At the r2SCAN+rVV10 level, the reaction B-C + H2 → B-H + H-C of one molecule with one B-C bond in Si28B24N54C8H10 model of amorphous SiBCN with 8 at.% hydrogen (at one 1.55 Å bond picked as typical, with the attacked B bonded to 2 N and 1 C, and the leaving C to 2 B and 2 Si at angles of 99°, 111° and 118° to the bond, with the molecule beside it, before it reacts) (remark: the glass is a bond-switching model) shows a net charge on the attacked B by Bader partitioning of 2.18 e, a q_Bader(leaving C) of -2.74 e, a Bader charge q of the attacking H from the incoming molecule of -0.02 e and a Bader charge q(H) of the transferred atom of 0.00 e.
At the ωB97M-V/SMD//B3LYP-D4 level, the second transition state in the aqueous cleavage of the Si-O bond of Si(OH)3-OZr(OH)3 (a cluster model of a silicate of Zr) by HF with H3O⁺ (3 further explicit waters, etchant at 1 mol/L, its parts already together, associative path; at this point: 3 H transfers) shows a Wiberg bond index of the Si–O bond to the leaving group of 0.57, an IAO atomic charge at the Si centre of 1.90 e and an IAO charge on the leaving O of -0.91 e.
At the LDA level, a rutile cell of 16 TiO2 formula units with 2 Ti replaced with Ga and 1 O atom removed (lowest-energy configuration found, relaxed to zero stress, space group Cm, parent rutile axes with a ≤ b) (remark: not checked against measurements) shows a lattice parameter along the a axis of 4.550 angstrom, a lattice parameter b of 4.550 angstrom, a unit-cell dimension c of 2.927 angstrom, a unit-cell volume per formula unit (V/Z) of 30.30 Å³ and a maximum angular distortion of the unit cell from 90° of 0.9 deg.
According to r2SCAN+rVV10, a Cl atom (bonded to 2 Ru and Al of the surface) of reacted SiMe3Cl (split into C2H6Si (on Ru), CH3 (on Ru) and Cl (on Al and Ru)) on bare RuAl(110) (coverage 1.00 per nm²) (remark: other products may be lower) has a shortest Cl–Ru bond length to the surface of 2.46 angstrom, a maximum Cl–Ru bond distance to the substrate of 2.49 angstrom, a Cl–Al bond length to the surface of 2.47 angstrom and a perpendicular height above the outermost heavy atom of the adsorbate-free substrate of 2.0 angstrom.
At the LDA on r2SCAN+rVV10 geometries level, a free-standing (010) slab of monoclinic (P21/c) Hf0.5Zr0.5O2 with 6 cation layers (Hf and Zr on alternating planes, each surface covered with 2 H2O per 27 Å² cell) (remark: not checked against measurements; sensitive to the arrangement of H) shows an abs(E_vac(top face) − E_vac(bottom face)) of 0.01 eV.
At the ωB97M-V//r2SCAN+rVV10 with a CCSD(T) cluster correction level, the reaction H2(g) + Cl* → H* + HCl(g) (exchange with a surface group; the two bonds swap partners) at a surface Si atom on Cl-terminated Si(001)-(2×1) under +3.0% in-plane strain (2.51 nm² simulation cell) (remark: not checked against measurements) shows a pre-reaction adsorption energy, negative when bound of -0.04 eV, an energy change on going from the separated reactants to the separated products of 0.71 eV, a reaction energy from separated reactants to adsorbed products, before desorption of 0.57 eV and a product desorption energy of 0.14 eV.
According to r²SCAN, the Σ43 (335)[1-10] symmetric tilt grain boundary in rock-salt TiN (remark: not checked against measurements) has a work of separation from the relaxed surface energies of the pristine crystal of 3.69 J/m² and a bulk work of separation W_sep for the same planes as the GB of 6.27 J/m².
At the r2SCAN ΔSCF on r2SCAN+rVV10 geometries level, a Ga atom (bonded to 3 Cl, and to O of the surface) of intact adsorbed GaCl3 on a-InGaZnO4 functionalized with OH at 6.9 groups/nm² (adsorbed at an areal density of 0.86/nm²) (remark: its lab check passed, but had no case like this; one small patch, and a learned potential made the glass; the surface is metastable, as it has a lower form; at best metastable, as a reacted form is lower) shows a ΔBE(Ga 2p3/2) vs. the substrate peak of 1.99 eV, an initial-state component of the Ga 2p3/2 binding energy shift with respect to the substrate line of 1.65 eV and a Ga 2p3/2 final-state shift vs. the substrate line of 0.34 eV.
At the PBEsol level, NiAl in Pm-3m (stretched equally in all directions within (111), thickness unconstrained) (remark: past the first instability in r2SCAN) shows an average in-plane true stress at 10% biaxial strain of 24.7 GPa, an average in-plane true stress at 12% biaxial strain of 26.9 GPa, an average in-plane true stress at 14% biaxial strain of 28.4 GPa, an average in-plane true stress at 16% biaxial strain of 29.3 GPa, an average in-plane true stress at 18% biaxial strain of 29.8 GPa and an average in-plane true stress at 20% biaxial strain of 29.7 GPa.
At the transition-state theory on r2SCAN+rVV10 level, the reaction O-H* + MoCl5 → O-MoCl4* + HCl at a full inhibitor layer of butyl(dimethylamino)dimethylsilane (bound by SiMe2(nBu)(NMe2) + H* → SiC6H15* + C2H7N; 2.1 per nm²), less one molecule per cell, on amorphous SiO2 with 4.1 OH per 100 Å² of surface (1.45 nm² surface unit cell, gas-phase pressure of 10 Pa) (remark: not checked against measurements; one patch of a glass that a learned potential made; the slab has a lower form; with estimated vibrations) shows a kB T² d ln k/dT for the reaction from the adsorbed state at 400 °C of 0.53 eV, a log10 of the frequency factor for reaction of the adsorbed molecule in s⁻¹ at 400 °C of 11.6, a log10 k_fwd (k_fwd in s⁻¹, adsorbed reactant) at 400 °C of 7.6, a log10(k_rev/s⁻¹) at 400 °C of 6.6, an Ea,des of the gaseous product at 400 °C (Arrhenius) of 0.25 eV and a log10 of the prefactor of desorption of the gaseous product in s⁻¹ at 400 °C of 14.3.
At the r2SCAN+rVV10 level, the reaction Cl* + H* → HCl(g) (recombinative desorption) at the two atoms of one dimer (Si-Cl and Si-H) on otherwise clean Si(001)-2×1, with one Ga atom just under the site (2.36 nm² cell) (remark: not checked against measurements) shows an E_rxn to fully separated products of 2.82 eV.
According to LAK on r2SCAN geometries, a Zn atom (bonded to 5 O; 3.13 Å from the defect) at interstitial H (charge -1; as H on metal; nearest metals Zn at 1.7 Å, In at 1.9 Å, In at 2.9 Å, Zn at 3.1 Å and In at 3.5 Å) in non-crystalline In–Ga–Zn oxide with [In]:[Ga]:[Zn] = 5:1:3 (remark: such values missed their lab check; a learned potential made the glass; usually not the lowest form at this charge; includes a lasting rearrangement of the glass) has a ⁶⁷Zn NQCC (C_Q) of 25.6 MHz.